| Crystal | Space group | Case | experiment | Method | Remark | Result |
|---|---|---|---|---|---|---|
| monoclinic Al₄GeO₈(001) surface | C2/m, no. 12 | 7.6 Å thin film | - | LAK | - | CBM depth below vacuum 4.20 eV |
| HfZrTi2Se8 | Pmm2 | - | - | r2SCANh | - | computed max. energy gap near E_F 0.719 eV; computed gap between the highest occupied and lowest unoccupied levels 0.719 eV |
| BiSb3Te6 | R3m | P substituting for Te (site 4 of 6), 16.7% P | - | revPBE+D3(BJ) | - | computed gap between the highest occupied and lowest unoccupied levels 0.000 eV |
| monoclinic ordered GaP₀.₇₅As₀.₁₂₅Sb₀.₁₂₅ | Cm, no. 8 | - | - | DFT-PBE | - | computed energy gap 0.36 eV |
| orthorhombic Ta₂Si | Ibam, no. 72 | (100) biaxial strain, ε_∥ = -1% | - | DFT-PBE | - | D(E) averaged from about 0.4 eV below to about 0.4 eV above E_F 0.566 states/eV per atom |
| trigonal ordered SnSi₁.₅Ge₀.₅C₂ | P3m1, no. 156 | neutral carbon vacancy defect (next to 3 Si and 1 Sn), 40-atom host supercell, chemical potentials taken from the elemental phases | - | DFT-PBE | doubtful | energy of formation 1.19 eV |
| monoclinic Ti₃IrSi₄ | Pm, no. 6 | - | - | DFT-PBEsol | doubtful: the average over energy may be far from the value at the Fermi level itself, and can even change the other way | D(E) averaged from about 0.4 eV below to about 0.4 eV above E_F 0.564 states/eV per atom |
| CrP | - | film with its surfaces parallel to the (001) planes, thickness t ≈ 9 Å | - | DFT (LDA) | doubtful | D(E) averaged from about 0.2 eV below to about 0.2 eV above E_F 1.179 states/eV per atom |
| TiSi2-type TiGe₂(001) surface | - | 13.1 Å thin film | - | DFT (r2SCAN) | - | avg. NN distance r_NN 2.614 Å; distance between the top and bottom atomic planes of the slab 11.23 Å; minimum interatomic distance 2.563 Å |
| tetragonal Ca₂ZnP₂ | I4/mmm, no. 139 | sodium atom occupying a calcium lattice site, 1 out of 10 | - | DFT-PBEsol | - | lattice parameter along the a axis 4.105 Å; c 14.87 Å; average bond length at the dopant site (5 nearest neighbors) 2.968 Å; relative variation of the volume per atom -0.215 % |
| scheelite LuVO₄(001) surface | - | 5.5 Å thin film | - | DFT-PBE | doubtful: it includes the strain energy of another functional's geometry | surface energy per unit area 0.56 J m-2 |
| trigonal SrGa₂H₂ | P-3m1, no. 164 | neutral gallium vacancy defect, 40-atom host supercell, chemical potentials taken from the elemental phases | - | DFT (r2SCAN) | doubtful | energy of formation 2.33 eV |
| LiGaGe-type LiZnSb(10-10) surface | - | 3.9 Å thin film | - | SCAN | doubtful: it includes the strain energy of another functional's geometry | surface energy per unit area 0.77 J m-2 |
| monoclinic ordered Sc₀.₆Al₀.₄N | C2/m, no. 12 | strontium atom occupying a scandium lattice site (site 2 of 2), 1 out of 9 | - | DFT-PBEsol | - | lattice parameter along the a axis 10.23 Å; b 3.074 Å; c 7.578 Å; average bond length at the dopant site (6 nearest neighbors) 2.381 Å; relative variation of the volume per atom 3.839 % |
| PdPtSn8 | C222 | - | - | DFT-PBE | - | D(E) averaged from about 0.2 eV below to about 0.2 eV above E_F 0.346 states/eV per atom |
| rhombohedral NaNbO₃ | R3c, no. 161 | - | NaNbO3 (rhombic, Pbcm): formation enthalpy = -1325 kJ/mol (298 K) | DFT (LDA) | - | heat of formation -2.88 eV/atom |